First-principles data

Formula; Space group; Functional; Modulus of rigidity [GPa]; Elastic modulus (E) [GPa]; Lateral contraction ratio ν; Mass per unit volume [g/cm³]; Modulus of hydrostatic compression [GPa]; Elastic anisotropy (universal index)
InZn3Au4Ba2; P-4m2; r2SCAN meta-GGA; 13.6; 38.0; 0.40; 9.67; 63.6; 2.6